First-principles data

r2SCAN+rVV10 run on bare Cu(111), surface Cu atom (bonded to 9 Cu, and to P of the adsorbate; 0.1 Å below the adsorbate-free surface's top heavy atom; one of 2 alike) beside reacted PCl3 (split into P (on Cu) and 3 × Cl (on Cu)), coverage 1.14 per nm² (remark: other products may be lower) finished: shortest Cu-Cu bond distance = 2.42 Å, maximum bond distance r_max(Cu–Cu) = 2.81 Å, Cu–P bond length to the adsorbate = 2.16 Å